Q: What does r2SCAN+rVV10 give for chalcopyrite AlCuTe2?
A: The distance between the nearest copper and tellurium atoms is 2.57 Å and the distance between the nearest aluminum and tellurium atoms is 2.63 Å.

Q: What does r2SCAN+rVV10 give for YTe2 (space group P4/nmm, no. 129)?
A: The shortest Te–Te distance is 3.13 Å and the distance between the nearest yttrium and tellurium atoms is 3.16 Å.

Task: estimate the r2SCAN result for Mn3Sr2Sb2O2 (space group I4/mmm, no. 139).
Answer: distance between the nearest manganese and oxygen atoms 2.11 Å, distance between the nearest strontium and oxygen atoms 2.65 Å and distance between the nearest manganese and antimony atoms 2.72 Å

Q: What does r2SCAN+U give for VBa2F6 (space group P2_1/c, no. 14)?
A: The distance between the nearest vanadium and fluorine atoms is 2.06 Å and the distance between the nearest barium and fluorine atoms is 2.64 Å.

Task: estimate the r2SCAN+U result for MnNiF6 (space group R-3, no. 148).
Answer: distance between the nearest manganese and fluorine atoms 1.82 Å and distance between the nearest nickel and fluorine atoms 1.99 Å

Q: What does r2SCAN+U give for 3R-FeAgO2?
A: The distance between the nearest iron and oxygen atoms is 2.03 Å and the distance between the nearest silver and oxygen atoms is 2.09 Å.

Task: estimate the r2SCAN+rVV10 result for SiTe2 (space group P21/c).
Answer: distance between the nearest silicon and tellurium atoms 2.52 Å

Task: estimate the r2SCAN result for Zr4CN (space group I4_1md, no. 109).
Answer: distance between the nearest zirconium and nitrogen atoms 2.26 Å and distance between the nearest zirconium and carbon atoms 2.30 Å

Q: What does r2SCAN+rVV10 give for Sb2TeSe2 (space group R3m, no. 160)?
A: The distance between the nearest antimony and selenium atoms is 2.81 Å and the distance between the nearest antimony and tellurium atoms is 2.96 Å.

Task: estimate the r2SCAN result for Zr4ScSe8 (space group R-3m, no. 166).
Answer: distance between the nearest zirconium and selenium atoms 2.68 Å and distance between the nearest scandium and selenium atoms 2.69 Å

Q: What does r2SCAN+rVV10 give for ZrAuF6 (space group P-1, no. 2)?
A: The distance between the nearest zirconium and fluorine atoms is 1.97 Å and the distance between the nearest gold and fluorine atoms is 2.12 Å.

Q: What does r2SCAN+rVV10 give for wurtzite InAs (space group P6_3mc, no. 186)?
A: The distance between the nearest indium and arsenic atoms is 2.63 Å.